DFT-HSE06 run on isolated Cr adatom on an unsupported hBN monolayer (remark: the electrons may not be bound; such values missed their lab check) finished: transition level above valence band (0/-1) = 5.76 eV, transition level relative to the vacuum level (0/-1) = -0.81 eV
harmonic transition-state theory on RPBE//rev-vdW-DF2 run on elementary step CNC(CH3)NC* + * → CNC(CH2)NC* + H* on Rh(111) finished: log10 of the forward rate constant in s⁻¹ (200 °C) = -7.2, log10 of the forward rate constant in s⁻¹ (300 °C) = -3.9, log10 of the forward rate constant in s⁻¹ (400 °C) = -1.5, log10 of the backward rate constant in s⁻¹ (300 °C, per site at unit coverages) = 3.0
optB88-vdW//rev-vdW-DF2 run on Al(N,N'-dimethylacetamidinate)(C2H5)2 fragment on Al/Sc-terminated Al3Sc(111), Me-amd: N,N'-dimethylacetamidinate (remark: the same calculation in rev-vdW-DF2 missed its lab check) finished: adsorption energy (negative if bound) = -1.53 eV, formation energy (against Al(s), CH4(g), NH3(g) and H2(g)) = 4.29 eV
r2SCAN with HSE06 band edges + a hydrogenic model with r2SCAN's band mass run on tetragonal BaTiO3 (P4mm), Sb on Ti's site, with chemical potentials relative to the elements of 0 eV for Sb and 0 eV for Ti (remark: the perfect host is probably unstable at 0 K; not checked against measurements) finished: formation energy with Fermi level at valence band top (charge 0) = 6.55 eV